Task: estimate the MACE-MPA-0 (machine-learned potential) result for K4PbI6 in Pbam, orthorhombic.
Answer: energy of formation -1.38 eV/atom

Task: estimate the DFT-r2SCAN result for In5GaAs6 in P31m, trigonal.
Answer: energy of formation -0.39 eV/atom

Task: estimate the DFT-PBE result for HfZrGe2O8 in Cm, monoclinic.
Answer: energy of formation -2.47 eV/atom

Q: What does MACE-MPA-0+D3(BJ) (machine-learned potential) give for B2NP in P-6m2, hexagonal (remark: doubtful: it relaxed to a cell whose proportions differ from the given one's by over 8%)?
A: The energy of formation is 0.08 eV/atom.